DFT results

Compound; Space group; Theory; Result
CdHOBr; P6_3mc, No. 186; HLE16; calculated band gap 3.18 eV
Na2CuSiS2Se2; Fmm2, No. 42; PET-OMAD-S (machine-learned potential); formation energy -0.64 eV/atom